Crystal	Symmetry	System	Theory	Remark	Result
Al1 N1	#186	primary knock-on aluminum atom, wurtzite, coordinated by 4 N, 192-atom supercell at 0 K, recoil direction about 3° from [10-10] and 59° from the direction to a bonded neighbor, impact parameter 0.5 Å with the N atom 3.6 Å ahead, single trajectory at a recoil energy of 97.2 eV	r²SCAN molecular dynamics	-	distance of the struck atom from its site (at 35.63 fs) 4.59 Å; distance of the struck atom from its site (at 54.58 fs) 4.68 Å; distance of the struck atom from its site (at 82.19 fs) 4.55 Å; distance of the struck atom from its site (at 122.27 fs) 4.43 Å; distance of the struck atom from its site (at 179.98 fs) 4.93 Å; distance of the struck atom from its site (at 270.8 fs) 4.89 Å
HfZrO4	Pc	F on O's site next to Ti on Hf's site, polar orthorhombic phase, Hf and Zr in alternate (001) planes, charge -1, spin 1, on the O site with 2 Hf and 1 Zr at a mean 2.11 Å, about C1 symmetry, nucleus: Hf with 7 O at 2.06 to 2.29 Å, 3.5 Å from the atom with the most spin	PBEsol on HSE06 geometries	hardly checked against measurements for such a metal; the isotropic part lacks core polarization	isotropic ¹⁷⁷Hf hyperfine coupling a 3.40 MHz; axial ¹⁷⁷Hf hyperfine coupling b (A∥ = a + 2b) 0.17 MHz
decomposition of surface-bound HCOOH to surface-bound CHOH and O on Rh(211) with 5.6 coadsorbed Cl atoms per nm²	-	slab cell with a surface area of 1.07 nm²	RPBE//rev-vdW-DF2	the barrier may be too high, as the path starts above the reactants' lowest state	reverse activation barrier from the separately adsorbed products 0.75 eV; energy of the transition state relative to the gas-phase reactant 2.26 eV; energy of the transition state less that on the clean surface, both relative to the gas 1.49 eV
SnO₂ glass	-	one Ne atom, at one cell's bottleneck, in a ring of 6 Sn and 6 O atoms, centred 1.53 Å from the nearest atom of the undisturbed glass, closest contact Ne to O 2.14 Å	transition-state theory on r²SCAN+rVV10	not checked against measurements; a learned potential made the glass; bonds of the glass change; uncertain by an order of magnitude or more; a real film may be far more permeable	log10 of the permeability in mol/(m s Pa) (that cell's, dilute gas, 25 °C) -56.1; log10 of the permeability in mol/(m s Pa) (that cell's, dilute gas, 200 °C) -40.5; log10 of the permeability in mol/(m s Pa) (that cell's, dilute gas, 400 °C) -32.6
clean Ru(0001) single-crystal surface	-	ordered monolayer of the thiol C18H38S (R-SH → RS* + ½ H2, R = octadecyl), 5.29 molecules per square nanometre, with 1 in the computational cell	rev-vdW-DF2	not checked against measurements	reaction energy per molecule (from the uncoated surface and the gas, negative if favourable) -3.55 eV; reaction energy per area (from the uncoated surface and the gas, negative if favourable) -18.8 eV/nm²; work function of the uncoated surface 5.35 eV
monoclinic HfO₂(-111) after fluorination to a coverage of 18.3 F/nm²	-	one impact of a neutral 25 eV F atom, incident along the surface normal, aim point 0.1 Å from the topmost Hf, trajectory 0.54 Å from F (1.8 Å above the top) and 0.10 Å from a top Hf, T = 0 K, at peak force on the projectile	RPBE on r²SCAN geometries	not checked against measurements; one trajectory, not a mean	potential energy (relative to the slab at rest and the projectile far away) 10.88 eV
cubic Y₂O₃	-	F substitutional on O complexed with an Al substitutional on Y, charge state +1, at the Y site coordinated by 6 O at 2.25–2.33 Å	r2SCAN meta-GGA	-	Bader charge of O (one atom 3.6 Å from the defect's centre) -1.47 e; Bader charge of O (one atom 4.1 Å from the defect's centre) -1.45 e; Bader charge of Y (one atom 4.1 Å from the defect's centre) 2.20 e; Bader charge of O (mean over 2 atoms 4.3 Å from the defect's centre) -1.46 e; Bader charge of Y (one atom 4.3 Å from the defect's centre) 2.20 e; Bader charge of Y (one atom 4.7 Å from the defect's centre) 2.20 e
amorphous In-Ga-O with In:Ga = 2:1	-	H atom (of a hydroxyl; nearest O at 0.990 and 2.58 Å; its O has Ga at 2.09 Å (which has 6 O), In at 2.14 Å (4 O), In at 2.26 Å (6 O); H at 1.44 Å) at two interstitial H from a split H2 (charge 0; as one H on metal and a hydroxyl; the metals nearest to either H are In at 1.8 Å, Ga at 2.6 Å, In at 2.7 Å, In at 2.7 Å and In at 2.8 Å)	r2SCAN meta-GGA	such values missed their lab check, which had only other elements; a learned potential made the glass	quadrupole coupling C_Q of ²H 0.226 MHz; field-gradient asymmetry η 0.01
TaI₅ + HBr → TaBrI₄ + HI (gas-phase protonolysis)	-	-	transition-state theory with Eckart tunneling on CCSD(T)//ωB97X-D3(BJ)	the same calculation in ωB97M-V missed its lab check on rates; its basis overbinds saddles with such heavy atoms, so the barrier is probably too low	log10 of the rate constant in cm³ molecule⁻¹ s⁻¹ (100 °C, high-pressure limit) -14.9; log10 of the rate constant in cm³ molecule⁻¹ s⁻¹ (200 °C, high-pressure limit) -14.5; log10 of the rate constant in cm³ molecule⁻¹ s⁻¹ (300 °C, high-pressure limit) -14.3; log10 of the rate constant in cm³ molecule⁻¹ s⁻¹ (400 °C, high-pressure limit) -14.1
amorphous Ga-Zn oxide (Ga:Zn = 1:1)	-	Ga atom (bonded to 4 O; 3.88 Å from the defect) at interstitial H (charge -1; as H on metal; nearest metals Zn at 1.7 Å, Zn at 1.7 Å, Ga at 3.1 Å, Ga at 3.2 Å and Ga at 3.4 Å)	HSE06 on r²SCAN geometries	such values missed their lab check; a learned potential made the glass; usually not the lowest form at this charge	quadrupole coupling C_Q of ⁷¹Ga 22.6 MHz
OH-terminated anatase TiO₂(001) (4.7 terminal OH nm⁻²)	-	N atom (in C7H18NSi, which has no bond to the surface; bonded to H, 2 C and Si; donating an H bond to O) of reacted trimethyl(pyrrolidino)silane (turned into C7H18NSi (with H from the slab, with no bond to the surface)), adsorption density 0.78 nm⁻²	r²SCAN on r²SCAN+rVV10 geometries	the real surface's full reconstruction is left out; other products may be lower	Bader charge of N (ground state) -1.41 e; Bader charge of N (with the core hole, counting its charge) -1.31 e; adsorbate's gain of Bader electrons with the core hole (which overstates the charge transfer) 0.11
gas-phase ligand exchange Ta((CH3)3CN)(N(CH3)2)3 + SiH2Cl2 → Ta((CH3)3CN)(N(CH3)2)2Cl + SiH2ClN(CH3)2	-	-	PBE0-D3(BJ)//ωB97X-D3(BJ)	not checked against measurements	transition-state enthalpy at 298 K (relative to the separated reactants, singlet path, step 1 of 2) -20.1 kJ/mol
dissociation of adsorbed Co(CO)₃(NO) into adsorbed Co(CO)₃ and NO on the Al/Co-terminated CoAl(110) surface bearing 2.2 CH₃CH(CH₂)CH₃ per nm²	-	slab cell with a surface area of 0.91 nm²	r²SCAN+rVV10//rev-vdW-DF2	the same calculation in rev-vdW-DF2 missed its lab check on clean surfaces' barriers; an adsorbed state may be short-lived; it may split as it lands; the layer rearranges into a higher form than its reference, and a lower one may exist; the barrier may be far too high, as the top wasn't joined to the reactant; no saddle, as the path falls straight to the products; the slab's lower magnetic state isn't used	energy of the proposed path's top above the adsorbed reactant 0.47 eV
Si vacancy near the relaxed Si₀.₅Ge₀.₅(001)/SiO₂ interface	-	depth in Si₀.₅Ge₀.₅ = 3.3 Å relative to interface 2, first-shell neighbours 2×Ge, 2×Si	r2SCAN meta-GGA	one site in one model; a nearby site is lower; a lower state of another sort isn't counted; includes a wider rearrangement of the stack; the same calculation in HSE06 missed its lab check	transition level above valence band of Si0.5Ge0.5 (0/-1) 0.08 eV
near-interface V_Si in the Si(001)/SiO₂ system, interface model 3	-	Si side of interface 1, 7.6 Å in, site bound to 4 Si	TASK	one site in one model; the same calculation in HSE06 missed its lab check	effective correlation energy U (charge +1) 0.43 eV; effective correlation energy U (charge 0) 0.52 eV; effective correlation energy U (charge -1) 0.24 eV
In at the coincidence interface of Cu(001) with TiN(001)	-	one solute atom per 0.83 nm², matched at 13:9 surface cells, rotated by 33.7°, TiN strained by 1.5% and 1.5%	RPBE	the same calculation in r2SCAN missed its lab check; an idealized interface, with no sites tried inside the TiN	Rice-Wang change in the work of separation per solute atom (negative if embrittling) (solute on the TiN fracture surface) 1.05 eV
amorphous indium gallium zinc oxide with an atomic ratio of In:Ga:Zn = 1:3:6	-	Zn atom (bonded to 4 O; 2.55 Å from the defect) at interstitial H (charge -1; as a hydroxyl; nearest metals Zn at 2.4 Å, Ga at 2.4 Å, Zn at 2.5 Å, Zn at 2.6 Å and Ga at 2.6 Å)	r2SCAN meta-GGA	not checked against measurements; a learned potential made the glass; metals trap two of the electrons, and in HSE06 such forms are almost never as stable as charge +1; includes a lasting rearrangement of the glass; without the cell's charged background, about 0.2 eV higher per unit of positive charge; with the core hole its sign may differ	initial-state Zn 1s binding-energy shift (relative to its element's mean in the defect-free film) 0.03 eV; initial-state Zn 1s binding-energy shift (relative to the same atom without the defect) -0.35 eV
the reaction Ni(CO)4* → Ni(CO)3* + CO* on Si-terminated NiSi2(111) precovered with 15.6 Ni per nm²	-	1.15 nm² cell	rev-vdW-DF2	this method missed its lab check on clean surfaces' barriers; the saddle is mainly another motion than the bond's breaking; it binds differently on the clean surface	energy of the transition state less that on the clean surface, both relative to the gas -1.10 eV
B diffusion toward the bulk at the W(110) surface	-	starting at the energetically preferred surface site and ending at the preferred site in the first 2.15 Å below the surface, 1.8 B atoms/nm²	r²SCAN+rVV10 + harmonic transition-state theory on rescaled rev-vdW-DF2 geometries and vibrations	not checked against measurements; a lower route may have been missed	log10 of the rate constant in s⁻¹ (200 °C) -16.9; log10 of the rate constant in s⁻¹ (300 °C) -11.7; log10 of the rate constant in s⁻¹ (400 °C) -8.1
zinc-blende GaAs	#216	As vacancy complexed with a B substitutional on Ga, M_tot = 0 μ_B at q = +1, M_tot = 1 μ_B at q = 0, metastable state at q = 0	HISS	this method missed its lab check	transition level above valence band (+1/0) 1.15 eV; transition level below conduction band (+1/0) 0.57 eV
amorphous indium gallium zinc oxide with an atomic ratio of In:Ga:Zn = 3:1:2	-	Ga atom (bonded to 4 O; to 5 O without the defect; 2.37 Å from the defect) at an O vacancy (charge +2; the missing O was bonded to 1 In, 2 Ga and 1 Zn; nearest metals Zn at 2.2 Å, Ga at 2.3 Å, Ga at 2.4 Å, In at 2.5 Å and Zn at 3.4 Å)	r2SCAN meta-GGA	not checked against measurements; a learned potential made the glass; without the cell's charged background, about 0.2 eV higher per unit of positive charge; with the core hole its sign may differ	initial-state Ga 1s binding-energy shift (relative to its element's mean in the defect-free film) 0.05 eV; initial-state Ga 1s binding-energy shift (relative to the same atom without the defect) 0.08 eV
amorphous Ga-Zn oxide (Ga:Zn = 2:1)	-	Ga atom (bonded to 4 O; 3.82 Å from the defect) at interstitial H (charge -1; as a hydroxyl; nearest metals Ga at 2.5 Å, Ga at 2.5 Å, Ga at 2.6 Å, Ga at 3.0 Å and Ga at 3.1 Å)	r2SCAN meta-GGA	such values missed their lab check; a learned potential made the glass; metals trap two of the electrons; includes a lasting rearrangement of the glass	quadrupole coupling C_Q of ⁷¹Ga 19.6 MHz; field-gradient asymmetry η 0.66
wurtzite AlN with substitutional Mg on 18.8% of cations, charge-compensated by N vacancies on 6.25% of the N sublattice	-	no applied stress, one quasirandom Al₃₉Mg₉N₄₅ supercell, lowest-energy route found for polarity inversion of 48 f.u., path unconstrained	r2SCAN meta-GGA	not checked against measurements	switching barrier 67.5 meV per formula unit
IrO2	P42/mnm	I trapped at a vacancy of O, I next to 4 Ir and 6 O	r2SCAN meta-GGA	-	shortest I-Ir distance 2.31 Å; shortest I-O distance 2.66 Å; distance of I from the nearest ideal O site (a vacated one) 0.66 Å